{"compound": "bare Cu(111)", "system": "reaction [C3H2N2]H* + Ru(EtCp)2 → [C3H2N2]Ru(EtCp)* + EtCpH (Ru(EtCp)2 = bis(ethylcyclopentadienyl)ruthenium) at a full inhibitor layer of imidazole (bound by imidazole → C3H3N2* + ½ H2; 6.1 per nm²), 1.48 nm² cell, gas at 10 Pa", "method": "transition-state theory on optB88-vdW//r2SCAN+rVV10", "remark": "not checked against measurements; from a constrained structure, not a true saddle; with estimated vibrations", "decadic logarithm of the rate coefficient in s⁻¹ for reaction out of the adsorbed state at 250 °C": -32.8}
{"compound": "amorphous HfO2 with 6.7 OH per nm²", "system": "reaction O-[C3H9Si]* + HfI4 → O-HfI3* + [C3H9Si]I at a full inhibitor layer of (dimethylamino)trimethylsilane (bound by SiMe3(NMe2) + H* → SiC3H9* + C2H7N; 2.5 per nm²), 1.19 nm² cell, gas at 10 Pa", "method": "transition-state theory on HSE06-D3(BJ)//r2SCAN+rVV10", "remark": "not checked against measurements; one patch of a glass that a learned potential made; with estimated vibrations", "decadic logarithm of the rate coefficient in s⁻¹ for reaction out of the adsorbed state at 250 °C": -9.7}
{"compound": "pristine TiN(100)", "system": "reaction Y(MeCp)3 → Y(MeCp)2* + MeCp* (Y(MeCp)3 = tris(methylcyclopentadienyl)yttrium) at a full inhibitor layer of aniline (bound by aniline → C6H6N* + ½ H2; 4.5 per nm²), less one molecule per cell,, lateral cell area 1.78 nm², under 10 Pa of gas", "method": "transition-state theory on rev-vdW-DF2//r2SCAN+rVV10", "remark": "not checked against measurements; a surface atom is drawn up, over an unknown barrier; from a constrained structure, not a true saddle; with estimated vibrations", "decadic logarithm of the rate coefficient in s⁻¹ for reaction out of the adsorbed state at 250 °C": -57.6}
{"compound": "bare Ru(0001)", "system": "reaction Ta(NMe2)5 → Ta(NMe2)4* + NMe2* (Ta(NMe2)5 = pentakis(dimethylamido)tantalum) at a full inhibitor layer of bis(dimethylamino)dimethylsilane (bound by SiMe2(NMe2)2 → SiC6H17N2* + ½ H2; 1.9 per nm²), less one molecule per cell,, 1.57 nm² cell, gas at 10 Pa", "method": "transition-state theory on rev-vdW-DF2//r2SCAN+rVV10", "remark": "not checked against measurements; from a constrained structure, not a true saddle; the inhibitors move aside, over an unknown barrier; the top may be a constrained point on the way into the layer; with estimated vibrations", "decadic logarithm of the rate coefficient in s⁻¹ for reaction out of the adsorbed state at 250 °C": -6.4}
{"compound": "a-SiO2 slab with 4.1 surface OH per nm²", "system": "reaction O-[C3H9Si]* + AlH3(NMe3) → O-AlH2(NMe3)* + [C3H9Si]H (AlH3(NMe3) = trihydrido(trimethylamine)aluminium) at a full inhibitor layer of (dimethylamino)trimethylsilane (bound by SiMe3(NMe2) + H* → SiC3H9* + C2H7N; 2.8 per nm²), lateral cell area 1.45 nm², under 10 Pa of gas", "method": "transition-state theory on HSE06-D3(BJ)//r2SCAN+rVV10", "remark": "not checked against measurements; one patch of a glass that a learned potential made; the slab has a lower form; with estimated vibrations", "decadic logarithm of the rate coefficient in s⁻¹ for reaction out of the adsorbed state at 250 °C": 1.4}
{"compound": "bare W(110) surface", "system": "reaction Mo(cht)(CO)3 → Mo(cht)(CO)2* + CO* (Mo(cht)(CO)3 = tricarbonyl(cycloheptatriene)molybdenum) at a full inhibitor layer of butylphosphonic acid (bound by BuPO3H2 → PC4H10O3* + ½ H2; 5.4 per nm²), lateral cell area 1.48 nm², under 10 Pa of gas", "method": "transition-state theory on optB88-vdW//r2SCAN+rVV10", "remark": "not checked against measurements; a structure isn't fully relaxed; from a constrained structure, not a true saddle; with estimated vibrations", "decadic logarithm of the rate coefficient in s⁻¹ for reaction out of the adsorbed state at 250 °C": -73.0}
{"compound": "bare Mo(110) surface", "system": "reaction MoF6 → MoF4* + F* + F* at a full inhibitor layer of trimethoxy(propyl)silane (bound by Si(nPr)(OMe)3 → SiC5H13O2* + CH2O* + ½ H2; 2.0 per nm²), lateral cell area 1.54 nm², under 10 Pa of gas", "method": "transition-state theory on optB88-vdW//r2SCAN+rVV10", "remark": "not checked against measurements; from a constrained structure, not a true saddle; the adsorbed precursor is ionized, so this holds only at about one per cell; the inhibitors move aside, over an unknown barrier; the rate leaves out the wait in a deeper state, so may be far too fast; the top may be a constrained point on the way into the layer; with estimated vibrations", "decadic logarithm of the rate coefficient in s⁻¹ for reaction out of the adsorbed state at 400 °C": 9.5}